PtZr3Hf3Sb2 in P-62m, #189, (11-20) plane strained biaxially by +1%, remaining dimensions unchanged by rMS-RPBEl => density of states within about 0.2 eV of the Fermi energy 0.632 states/eV per atom